Simulation summary

- intermediate in the aqueous cleavage of the B-O bond of [B(OH)3-OSiH3]⁻ (a cluster model of borosilicate glass) by HF with H3O⁺, 3 further explicit waters, etchant at 1 mol/L, its parts already together, dissociative path; at this point: with the bond broken and nothing in its place: ωB97M-V/SMD//B3LYP-D4 IAO atomic charge at the B centre 0.96 e, partial charge on the leaving oxygen from intrinsic atomic orbital analysis -0.90 e